Task: estimate the r²SCAN+rVV10 result for BaSrTi2O6(110) [perovskite (100)] with an IrP3(100) overlayer.
Answer: work of separation (WoS) 1.10 J m-2, shortest film–substrate distance 1.64 Å and interface dipole barrier 4.12 eV